## reaction Co(Me-amd)2* → Co(Me-amd)* + Me-amd* on Si-terminated CoSi2(111) precovered with 6.1 Co per nm², 1.49 nm² cell, Me-amd: N,N'-dimethylacetamidinate
rev-vdW-DF2 results
remark: the barrier may be too high, as the path starts above the reactants' lowest state; DFT didn't follow the whole path
d(Co–N) at the transition state for the bond being cleaved: 1.97 Å
imaginary frequency of the transition state (magnitude, rigid slab): 275 1/cm
total net Bader charge of the adsorbed species in the TS geometry: -0.66 e
ZPVE correction to the forward barrier height: -0.09 eV